DFT results

Calculations on a BeCuGaSe3(010) slab in Cm (3.8 Å slab) with hybrid DFT (HSE06) yield a mean distance to the nearest neighbour of 2.218 Å, a distance between the film's outermost nuclei of 2.458 Å and a shortest distance between two atoms of 2.136 Å.
With DFT-PBEsol, we obtain for a SnTe2(0001) slab in P-3m1 (17.1 Å slab) a mean distance to the nearest neighbour of 3.007 Å, a distance between the film's outermost nuclei of 14.58 Å and a shortest distance between two atoms of 2.964 Å.